Calculated properties

PET-OMat-S (machine-learned potential) run on monoclinic ordered Hf0.2Zr0.8Se2 in No. 12, neutral selenium vacancy (site 1 of 5), 30-atom cell, from the pure elements (remark: doubtful: it includes the strain energy of another functional's geometry) finished: E_f = 2.65 eV
MS-B86bl run on orthorhombic calcium magnesium oxide Ca3MgO4 in No. 47, neutral magnesium vacancy, 32-atom cell, from the pure elements (remark: doubtful: it includes the strain energy of another functional's geometry) finished: E_f = 7.10 eV
r2SCAN meta-GGA run on rhombohedral TaSiC2 in No. 160, neutral tantalum vacancy, 28-atom cell, from the pure elements finished: E_f = 3.39 eV
DFT (PBEsol) run on cubic ordered YSe0.75S0.25 in No. 221, neutral antisite sulfur on the selenium sublattice, 32-atom cell, from the pure elements finished: E_f = -0.62 eV
SG4 run on trigonal ordered Sn0.0625Ge0.75Si0.1875 in No. 156, neutral germanium vacancy (site 11 of 12), 64-atom cell, from the pure elements (remark: doubtful: it includes the strain energy of another functional's geometry) finished: E_f = 2.30 eV
r2SCAN meta-GGA run on cubic ZrIr7 intermetallic in No. 225, neutral iridium vacancy (next to 10 Ir and 2 Zr), 32-atom cell, Ir-rich (remark: doubtful) finished: E_f = 2.08 eV
DFT (PBEsol) run on NiAu5Cu6 in Cmmm, neutral Au vacancy (site 2 of 3), 36-atom cell, from the pure elements finished: E_f = 1.69 eV
PET-OMAD-S (machine-learned potential) run on tetragonal barium platinum zinc silicide Ba2Pt3ZnSi4 in No. 115, neutral silicon self-interstitial, 30-atom cell, from the pure elements finished: E_f = 1.11 eV
DFT-LDA run on orthorhombic magnesium zinc oxide Mg3Zn4O7 in No. 44, neutral zinc vacancy (site 2 of 2), 28-atom cell, from the pure elements (remark: doubtful: it includes the strain energy of another functional's geometry) finished: E_f = 6.27 eV
HSE06 hybrid DFT run on tetragonal ordered LaZn2Ga0.5Al1.5 in No. 115, neutral antisite zinc on the lanthanum sublattice, 30-atom cell, from the pure elements (remark: doubtful: it includes the strain energy of another functional's geometry) finished: E_f = 4.38 eV
r²SCAN+D3(BJ)-ATM run on monoclinic strontium scandium oxide Sr2Sc2O5 in No. 12, neutral oxygen vacancy (4-fold site), 36-atom cell, from the pure elements finished: E_f = 6.76 eV
HSE06 hybrid DFT run on cubic yttrium gallium fluoride YGaF6 in No. 225, neutral gallium vacancy, 32-atom cell, from the pure elements (remark: doubtful: it includes the strain energy of another functional's geometry) finished: E_f = 18.22 eV
DFT (PBEsol) run on Pt3AgCu2Al2 in Pmmm, neutral Al-on-Cu antisite, 32-atom cell, from the pure elements finished: E_f = -0.88 eV
DFT-LDA run on Ta2Sn2S7Se in P3m1, neutral Ta-on-Sn antisite (site 2 of 2), 48-atom cell, from the pure elements (remark: doubtful: it includes the strain energy of another functional's geometry) finished: E_f = -1.35 eV
HSE06 hybrid DFT run on hexagonal titanium vanadium carbide Ti3VC2 in No. 194, neutral interstitial nitrogen atom, 48-atom cell, from the pure elements (remark: doubtful: it includes the strain energy of another functional's geometry) finished: E_f = -4.68 eV
HSE06 hybrid DFT run on Nb13Au3 in Pmmm, neutral C interstitial, 32-atom cell, Nb-rich (remark: doubtful: it includes the strain energy of another functional's geometry) finished: E_f = 0.71 eV
HSE06 hybrid DFT run on tetragonal calcium platinum zinc silicide CaPt2ZnSi in No. 129, neutral calcium vacancy, 30-atom cell, from the pure elements (remark: doubtful: it includes the strain energy of another functional's geometry) finished: E_f = 3.31 eV
r2SCAN meta-GGA run on SnSi4C3Ge2 in P3m1, neutral Si-on-Ge antisite (site 2 of 2), 30-atom cell, from the pure elements finished: E_f = -0.26 eV
DFT-LDA run on tetragonal Cs2PbCl2At2 in No. 139, neutral cesium vacancy, 35-atom cell, from the pure elements (remark: doubtful: it includes the strain energy of another functional's geometry) finished: E_f = 4.25 eV
BEEF-vdW run on Ta4VMoC4 in P-1, neutral Ta vacancy (site 1 of 2), 30-atom cell, from the pure elements (remark: doubtful: it includes the strain energy of another functional's geometry) finished: E_f = 3.52 eV
PET-OMat-S (machine-learned potential) run on tetragonal CaPt2Ga2 intermetallic in No. 129, neutral calcium vacancy, 30-atom cell, from the pure elements finished: E_f = 2.99 eV
r2SCAN meta-GGA run on orthorhombic Mn2FePdNi8 intermetallic in No. 38, neutral nickel vacancy (site 4 of 5), 24-atom cell, from the pure elements finished: E_f = 2.05 eV
PET-OMAD-S (machine-learned potential) run on orthorhombic WIr2Rh intermetallic in No. 38, neutral iridium vacancy (site 3 of 3), 32-atom cell, from the pure elements finished: E_f = 2.95 eV
TM run on monoclinic Hf6TiC5N2 in No. 8, neutral hafnium vacancy (site 6 of 6), 42-atom cell, from the pure elements (remark: doubtful: it includes the strain energy of another functional's geometry) finished: E_f = 7.08 eV
DFT-LDA run on NbWS3Se in P3m1, neutral Se vacancy (site 1 of 2), 48-atom cell, from the pure elements (remark: doubtful: it includes the strain energy of another functional's geometry) finished: E_f = 3.43 eV
DFT (PBEsol) run on orthorhombic MgZr3 intermetallic in No. 59, neutral magnesium vacancy, 32-atom cell, Mg-rich finished: E_f = 2.47 eV
mBEEF run on tetragonal ytterbium manganese germanide YbMn2Ge2 in No. 139, neutral ytterbium vacancy, 25-atom cell, from the pure elements (remark: doubtful: it includes the strain energy of another functional's geometry) finished: E_f = 3.61 eV
DFT (PBEsol) run on orthorhombic Sc6Ag5Cu intermetallic in No. 71, neutral scandium vacancy (next to 6 Ag, 2 Cu and 6 Sc), 24-atom cell, from the pure elements finished: E_f = 1.50 eV
BEEF-vdW run on Na2MgZrSe4 in P2/m, neutral Se vacancy (next to 2 Mg, 3 Na and 1 Zr), 32-atom cell, from the pure elements (remark: doubtful: it includes the strain energy of another functional's geometry) finished: E_f = 2.97 eV
PET-OMat-S (machine-learned potential) run on tetragonal Rh2NiAl intermetallic in No. 123, neutral antisite nickel on the aluminum sublattice, 32-atom cell, from the pure elements finished: E_f = 2.84 eV
r2SCAN meta-GGA run on Th3P4-type La3Te4, neutral tellurium vacancy, 28-atom cell, Te-rich finished: E_f = 3.45 eV
DFT-LDA run on NiSn2 in Fm-3m, neutral Sn vacancy, 24-atom cell, Ni-rich (remark: doubtful: it includes the strain energy of another functional's geometry) finished: E_f = 1.46 eV